Computed values

Crystal	Space group	System	Functional	Remark	in-plane (⊥ c) lattice thermal conductivity at 300 K [W/(m·K)]	c-axis lattice thermal conductivity κL at 300 K [W/(m·K)]
4H-SiC	P63mc	Ge on C's site, 4H polytype, hexagonal (h) C site, neutral, 1e20 defects/cm³	HSE06 (partly with r2SCAN force constants) + T-matrix and Boltzmann transport	the same calculation in r2SCAN missed its lab check	198	176